With r2SCAN, we obtain for AlI3O9 (P63) an electron effective mass of 0.96 m_0.